Cl-transfer step from adsorbed Al(CH₃)₂Cl to the Mo(321) surface, Al(CH₃)₂Cl* → Al(CH₃)₂* + Cl* | harmonic transition-state theory on RPBE//rev-vdW-DF2 (remark: it probably has a faster way to split; no saddle, as the path falls straight to the products) | log10 of the reverse reaction rate per site in s⁻¹ at unit coverages and 300 °C 3.4 | log10 of the reactive sticking coefficient at 300 °C 0.0
the reaction HCl* → Cl* + H* on Si-terminated tetragonal MoSi2(112) precovered with 8.1 Cl per nm², 1.24 nm² cell | harmonic transition-state theory on optB88-vdW//rev-vdW-DF2 (remark: the same calculation in rev-vdW-DF2 missed its lab check on clean surfaces' barriers; the surface itself rearranges; the layer has a lower arrangement that the search missed; counts from the reactant's rearranged layer; the top may be too high, as its layer is in a higher form than the reactant's; may include a further rebuilding of the surface) | log10 of the reverse reaction rate per site in s⁻¹ at unit coverages and 300 °C 3.5